Simulation summary

At the DFT-r2SCAN level, a Si vacancy with added H near the interface of nitrided SiO2 on 4H-SiC(11-20) (2.2 Å into the 4H-SiC from interface 1) (remark: one site in one model; a broken-symmetry spin state; not checked against measurements) shows a dissociation energy for release of a free H atom, defect charge q = -1 in both initial and final states of 4.41 eV. At the HISS level, the nitrogen-vacancy–hydrogen complex near the interface of Al2O3-capped GaN(0001) (6.2 Å into the GaN from interface 2, the N face, (000-1), of GaN against Al2O3) (remark: one site in one model; not checked against measurements) shows a dissociation energy for release of a free H atom, defect charge q = +1 in both initial and final states of 1.29 eV, a dissociation energy for release of a free H atom, defect charge q = 0 in both initial and final states of 2.41 eV and a BE w.r.t. free H atom (positive = bound, EF at GaN CB edge) of 1.96 eV.